{"formula": "SiO2", "sg": "C2", "xc": "WC", "theoretical widest gap near the Fermi level [eV]": 6.175, "theoretical gap between filled and empty levels [eV]": 6.175, "measured": "SiO2 (phase not stated): band gap 9.0 eV (300 K)"}
{"formula": "Al2BPAs2", "sg": "P3m1", "xc": "HSE", "theoretical widest gap near the Fermi level [eV]": 1.146, "theoretical gap between filled and empty levels [eV]": 1.146}
{"formula": "Ga2ZnO4", "sg": "Imma", "xc": "r2SCAN50", "theoretical widest gap near the Fermi level [eV]": 7.415, "theoretical gap between filled and empty levels [eV]": 7.415}
{"formula": "K2RbSbBr6", "sg": "R3", "xc": "r2SCAN+D3(BJ)", "theoretical widest gap near the Fermi level [eV]": 3.458, "theoretical gap between filled and empty levels [eV]": 3.458}